{"compound": "CdAs2O6", "space_group": "P-31m", "system": "(10-12) surface plane", "method": "r²SCAN", "specific surface energy [J/m²]": 0.9}
{"compound": "Na8GdGa4AlGe6O24(BH4)2", "space_group": "P-4", "method": "r²SCAN", "bulk modulus B [GPa]": 47}
{"compound": "ThFe2B2", "space_group": "Fddd", "method": "r²SCAN", "ρ [g cm⁻³]": 9.57, "energy relative to competing phases [meV atom⁻¹]": 72, "energy of cohesion [eV/atom]": 5.77, "electronic density of states at the Fermi level N(EF) [per eV per atom]": 0.37}
{"compound": "Li2BaBi4O12", "space_group": "R-3", "method": "r2SCAN+rVV10", "ρ [g cm⁻³]": 7.00, "energy relative to competing phases [meV atom⁻¹]": 42, "energy of cohesion [eV/atom]": 4.06}
{"compound": "Bi2W2O9", "space_group": "Pbcn", "system": "(100) surface plane", "method": "r²SCAN", "specific surface energy [J/m²]": 0.9}
{"compound": "GdGe15Te31I", "space_group": "P1", "method": "r2SCAN+rVV10", "volume per atom [Å³/atom]": 34}
{"compound": "CuIrO4", "space_group": "Cmmm", "method": "r²SCAN", "volume per atom [Å³/atom]": 10}
{"compound": "HfN", "space_group": "P6_3/mmc", "method": "r2SCAN+rVV10", "ρ [g cm⁻³]": 13.85, "energy of cohesion [eV/atom]": 7.75, "electronic density of states at the Fermi level N(EF) [per eV per atom]": 0.103, "experiment": "HfN (Fm-3m): density 14 g/cm³ (theoretical density); HfN (NaCl type, Fm-3m): cohesive energy 8.03 eV per atom"}
{"compound": "CsRh4Ge3", "space_group": "P4/nmm", "method": "r2SCAN+rVV10", "volume per atom [Å³/atom]": 21}
{"compound": "TaNb4S4", "space_group": "R3m", "method": "RPBE", "DFT-RPBE adsorption energy E_ads of H [eV]": -0.84}
{"compound": "Ge2Si", "space_group": "Cmcm", "method": "r²SCAN", "magnetic moment [μB per atom]": 0.0}
{"compound": "K2BiPaO6", "space_group": "Fm-3m", "system": "(100) surface plane", "method": "r²SCAN", "remark": "may be polar", "specific surface energy [J/m²]": 1.0}
{"compound": "Ti4AlSnB3N", "space_group": "P-6m2", "method": "r²SCAN", "ρ [g cm⁻³]": 5.19, "energy of cohesion [eV/atom]": 5.90, "electronic density of states at the Fermi level N(EF) [per eV per atom]": 0.334}
{"compound": "Ba3V2S8", "space_group": "C2/c", "method": "r²SCAN", "volume per atom [Å³/atom]": 26}
{"compound": "ZrNbC2", "space_group": "R-3m", "system": "(10-14) surface", "method": "r²SCAN", "specific surface energy [J/m²]": 1.6}
{"compound": "Ho8Al4Ge8H", "space_group": "P4", "system": "no spin", "method": "r²SCAN", "ρ [g cm⁻³]": 8.10, "electronic density of states at the Fermi level N(EF) [per eV per atom]": 0.421}